Calculated properties

crystal & space group & theory & result \\
\hline
Sr2MgZn3In4 & P-4m2 & r2SCAN & interband ε$_2$ at 0.5 eV 37; interband ε$_2$ at 0.75 eV 20; interband ε$_2$ at 1 eV 14; interband ε$_2$ at 1.25 eV 14; interband ε$_2$ at 1.5 eV 19; interband ε$_2$ at 2 eV 21 \\
La$_4$AsTe$_2$S & P2/m & r2SCAN+rVV10 & interband ε$_2$ at 3 eV 5.2; interband ε$_2$ at 5 eV 8.0 \\
PdZn2Al & P4/mmm & r2SCAN & interband ε$_2$ at 3 eV 9.6; interband ε$_2$ at 5 eV 8.3 \\
LaZnSn$_2$ & P4/nmm & r2SCAN & interband ε$_2$ at 0.5 eV 49; interband ε$_2$ at 0.75 eV 28; interband ε$_2$ at 1 eV 22; interband ε$_2$ at 1.25 eV 17; interband ε$_2$ at 1.5 eV 18; interband ε$_2$ at 2 eV 21 \\
AcThPt$_2$ & R$\bar{3}$m & r2SCAN & interband ε$_2$ at 3 eV 5.0; interband ε$_2$ at 5 eV 6.3 \\
LaPtAg$_2$ & Cmcm & r2SCAN & interband ε$_2$ at 0.5 eV 41; interband ε$_2$ at 0.75 eV 31; interband ε$_2$ at 1 eV 30; interband ε$_2$ at 1.25 eV 22; interband ε$_2$ at 1.5 eV 22; interband ε$_2$ at 2 eV 17 \\
K$_3$Hg$_2$ & Immm & r2SCAN & interband ε$_2$ at 0.5 eV 25; interband ε$_2$ at 0.75 eV 23; interband ε$_2$ at 1 eV 15; interband ε$_2$ at 1.25 eV 14; interband ε$_2$ at 1.5 eV 9.3; interband ε$_2$ at 2 eV 1.7 \\
ScZrZn & Cmcm & r2SCAN & interband ε$_2$ at 3 eV 12; interband ε$_2$ at 5 eV 6.7 \\